Crystal, Space group, Case, Functional, Remark, Surface energy γ [J/m²]
barium aluminum sulfide, I422, "(100) facet, film 3.8 angstroms in thickness", DFT-LDA, doubtful: it includes the strain energy of another functional's geometry, 0.36
FePdSb4, P21/c, "(001) facet, film 6.4 angstroms in thickness", r2SCAN meta-GGA, doubtful: it includes the strain energy of another functional's geometry, 0.45
SrCuO4, P-1, "(001) surface, 18.4 Å film", r2SCAN meta-GGA, -, 0.66
ZrMo4, I4/m, "(100) facet, film 14.3 angstroms in thickness", SG4, doubtful: it includes the strain energy of another functional's geometry, 2.86
TaW6, I4/mmm, "(100) facet, film 4.8 angstroms in thickness", DFT (PBEsol), -, 4.26
BeCd3S4, I-42m, "(100) surface, 5.6 Å film", PET-OMAD-S (machine-learned potential), -, 1.09
MgSi2O5, Cmcm, "(001) facet, film 19.2 angstroms in thickness", HSE06 hybrid DFT, -, 0.84
titanium(II) selenide, P-6m2, "(11-20) facet, film 8.4 angstroms in thickness", HISS, doubtful: it includes the strain energy of another functional's geometry, 1.11
WRh3, I4/mmm, "(100) surface, 5.7 Å film", DFT (PBEsol), -, 3.22
InSb3Se6, P21/m, "(010) surface, 4.1 Å film", N12, doubtful: it includes the strain energy of another functional's geometry, 0.05
V11Cr, Cmmm, "(010) facet, film 12.5 angstroms in thickness", HSE06 hybrid DFT, doubtful: it includes the strain energy of another functional's geometry, 2.70
LaPtAs, I41md, "(110) facet, film 7.4 angstroms in thickness", HSE06 hybrid DFT, doubtful: it includes the strain energy of another functional's geometry, 1.01